Computed values

Calculations on dissolved In in MoP (P-6m2) (rich limits set by the pure elements or spontaneous vacancies, ignoring other compounds) with r²SCAN (remark: this method missed its lab check; this route is in doubt) yield an equilibrium E_a for Mo-vacancy-assisted diffusion from the ground-state site, Mo-rich of 7.79 eV and a P-rich equilibrium activation enthalpy of diffusion via V_Mo, with its most stable site as the zero of energy of 4.42 eV. Calculations on dissolved Hf in orthorhombic MoN (No. 62) (rich limits from the elemental reference phases or the onset of spontaneous vacancy formation, neglecting secondary compound phases) with PBEsol on r2SCAN geometries (remark: the same calculation in r2SCAN missed its lab check; the perfect host can distort, which makes this less sure; this route is in doubt) yield an equilibrium E_a for Mo-vacancy-assisted diffusion from the ground-state site, Mo-rich of 3.99 eV and a N-rich equilibrium activation enthalpy of diffusion via V_Mo, with its most stable site as the zero of energy of 2.92 eV.